First-principles data

hexagonal CoIr [P-6m2, no. 187] ((3,3) superlattice) was studied in DFT (PBEsol), where its directionally averaged resistivity–mean free path product equals 6.333 10⁻¹⁶ Ω m², its basal-plane ρλ equals 5.747 10⁻¹⁶ Ω m² and its c-axis resistivity scaling figure of merit (ρ_0λ) equals 7.957 10⁻¹⁶ Ω m².
Within DFT (PBE), CoCu [P4/nmm] (2 + 2 superlattice) is found to have a directionally averaged resistivity–mean free path product of 6.897 10⁻¹⁶ Ω m², a basal-plane ρλ of 6.164 10⁻¹⁶ Ω m² and a c-axis resistivity scaling figure of merit (ρ_0λ) of 9.052 10⁻¹⁶ Ω m².
Within DFT (PBE), CoPd [R-3m] (1 + 1 superlattice) is found to have a directionally averaged resistivity–mean free path product of 6.498 10⁻¹⁶ Ω m², a basal-plane ρλ of 5.941 10⁻¹⁶ Ω m² and a c-axis resistivity scaling figure of merit (ρ_0λ) of 8.002 10⁻¹⁶ Ω m².